DFT results

Compound; Space group; Functional; Result
BaYCuTe2Se; Cmcm; r²SCAN+rVV10; bulk modulus B 48 GPa
C₁₃H₁₁ClO₄; #2; r²SCAN+rVV10; "energy above the hull (EAH) 222 meV atom⁻¹; cohesive energy 5.08 eV/atom; density 1.58 g/cc"
Y₄MgCu; #216; DFT (r2SCAN); "mean Bader atomic volume of yttrium 24.1 Å^3; mean Bader atomic volume of magnesium 30.4 Å^3; mean Bader atomic volume of copper 33.7 Å^3"
Yb₂Sn₂O₇; #227; DFT (r2SCAN); "electric field gradient (EFG) Vzz at tin nuclei 10.8 ×10²¹ V/m²; asymmetry parameter of the electric field gradient at Sn 0.00"
LiInSnSe₄; #82; r²SCAN+rVV10 shifted to the HSE06 gap; "computed blueshift of the absorption onset from the bandgap 0.07 eV; threshold energy for direct absorption of 10 per micrometer 2.93 eV; optical absorption coefficient for vertical transitions at a wavelength of 589 nm 0.00 per μm; theoretical maximum power conversion efficiency of a 0.5 μm thick solar cell from direct absorption 14.9 %"
GdYO2Te; I4mm; DFT (r2SCAN); mean atomic volume 19.5 Å3/atom
LiInWF₆; #15; r²SCAN+U; net magnetic moment μ 0.22 μB per atom
Sr₂TaNb₄O₉; #123; DFT (r2SCAN); computed band gap 0.00 eV
AuBi; #63; DFT (r2SCAN); "unscreened Drude plasma energy 7.70 eV; minimum principal-axis bare plasma energy ħω_p,min 7.11 eV; lowest plasmon excitation energy 10.24 eV; plasmonic figure of merit −ε′/ε″ at 633 nm 0.65; absorptance averaged over the solar spectrum in the opaque limit 27 %; fraction of daylight transmitted by a 10-nm-thick film 20 %"
Ga₂ThBr₆; #58; r²SCAN+rVV10; "electron effective mass along the a axis 28 m_0; b-axis electron effective mass 32 m_0"
Sc3Bi2Se; C2/m; r²SCAN+rVV10; "mean Bader atomic volume of scandium 12.4 Å^3; mean Bader atomic volume of bismuth 39.0 Å^3; mean Bader atomic volume of selenium 31.8 Å^3"
La6IrSb2; P-62m; r²SCAN+rVV10; mean atomic volume 31.0 Å3/atom